compound  space group  system  functional  remark  result
Sn5C4Ge  Cm  V_Sn^0 (site 5 of 5), simulation box of 30 atoms  LDA  -  D(E) averaged from about 0.4 eV below to about 0.4 eV above EF 0.256 states/eV per atom
Ta4Nb2N3  C2/m  Sb_Ta, 8.33% Sb doping  rev-vdW-DF2  -  D(E) averaged from about 0.4 eV below to about 0.4 eV above EF 0.409 states/eV per atom
Ga2Al2Bi3As  Fmm2  -  PBEsol  doubtful  D(E) averaged from about 0.4 eV below to about 0.4 eV above EF 0.050 states/eV per atom
TiHfCN  P4mm  Zr_Hf (next to 4 C and 2 N), 12.5% Zr doping  optB88-vdW  -  D(E) averaged from about 0.4 eV below to about 0.4 eV above EF 0.262 states/eV per atom
V4Co2Ni2SiGe3  Fmm2  -  r2SCAN  doubtful  D(E) averaged from about 0.4 eV below to about 0.4 eV above EF 0.498 states/eV per atom; spin polarisation in the vicinity of the Fermi level 81.23 %
211 MAX phase Nb2AlC  -  -  rSCAN  -  D(E) averaged from about 0.4 eV below to about 0.4 eV above EF 0.364 states/eV per atom
L12 Cu3Au  Pm-3m  -  SCAN  -  D(E) averaged from about 0.4 eV below to about 0.4 eV above EF 0.279 states/eV per atom
HfZrTiSe6  P3m1  -  LDA  -  D(E) averaged from about 0.4 eV below to about 0.4 eV above EF 0.242 states/eV per atom
Ti4PdPtNi2Si4  Pm  -  LDA  -  D(E) averaged from about 0.4 eV below to about 0.4 eV above EF 0.514 states/eV per atom
Hf3ZnN  Cmcm  V_Hf^0 (14-fold site), simulation box of 30 atoms  r2SCAN+rVV10  -  D(E) averaged from about 0.4 eV below to about 0.4 eV above EF 0.561 states/eV per atom
Zr3Ru3VSi2  P-62m  -  PW91  -  D(E) averaged from about 0.4 eV below to about 0.4 eV above EF 0.635 states/eV per atom
Pt4Se5Te3  P3m1  As_Te (site 1 of 3), substitution level 1/9  PBE+D3(BJ)  -  D(E) averaged from about 0.4 eV below to about 0.4 eV above EF 0.323 states/eV per atom
YZrCl2  -  neutral Y-on-Zr antisite in a sheet, 36-atom cell  PBE  doubtful  D(E) averaged from about 0.4 eV below to about 0.4 eV above EF 0.697 states/eV per atom
InGa6As2Sb5  R3m  As_i^0, simulation box of 42 atoms  r2SCAN  -  D(E) averaged from about 0.4 eV below to about 0.4 eV above EF 0.101 states/eV per atom
ZrTa3C4  Pm-3m  -  PBEsol  -  D(E) averaged from about 0.4 eV below to about 0.4 eV above EF 0.299 states/eV per atom; Voigt–Reuss–Hill shear modulus 225.6 GPa; Young's modulus (Voigt–Reuss–Hill average) 547.2 GPa; formation energy referenced to the Fm-3m phases of TaC and ZrC -7.368 meV atom⁻¹; Poisson's ratio from the Hill-averaged bulk and shear moduli 0.213; longitudinal acoustic velocity (polycrystalline average) 7.036 km s⁻¹
RuCoSi  P-62m  Ni substituting for Ru, 16.7% Ni  PBEsol  -  D(E) averaged from about 0.4 eV below to about 0.4 eV above EF 1.082 states/eV per atom; spin polarisation in the vicinity of the Fermi level -20.80 %; largest on-site spin moment 1.005 Bohr magnetons
Ag3Zn7  P3m1  Sn_Zn (site 6 of 7), 14.3% Sn doping  PW91  doubtful  D(E) averaged from about 0.4 eV below to about 0.4 eV above EF 0.277 states/eV per atom
cubic Laves phase YRh2  -  -  PBE  -  D(E) averaged from about 0.4 eV below to about 0.4 eV above EF 0.740 states/eV per atom
Fe5CoPd2Ni2  P2/m  Fe_Ni^0, simulation box of 30 atoms  PBE  -  D(E) averaged from about 0.4 eV below to about 0.4 eV above EF 0.881 states/eV per atom; spin polarisation in the vicinity of the Fermi level -58.78 %; total spin magnetic moment of the cell 54.28 Bohr magnetons; largest on-site spin moment 2.829 Bohr magnetons
NiAs-type nickel(II) telluride  -  -  PBEsol  -  D(E) averaged from about 0.4 eV below to about 0.4 eV above EF 0.611 states/eV per atom
SrCuO2  Cmcm  -  r2SCAN  -  D(E) averaged from about 0.4 eV below to about 0.4 eV above EF 0.168 states/eV per atom
B1 yttrium antimonide  -  Sn_Sb, 25% Sn doping  WC  -  D(E) averaged from about 0.4 eV below to about 0.4 eV above EF 0.347 states/eV per atom
W3GeSi5  Fmm2  As_Si (next to 3 Ge, 2 Si and 5 W), substitution level 1/15  PW91  -  D(E) averaged from about 0.4 eV below to about 0.4 eV above EF 0.189 states/eV per atom
SnPtSe4  P-3m1  -  PBE  -  D(E) averaged from about 0.4 eV below to about 0.4 eV above EF 0.215 states/eV per atom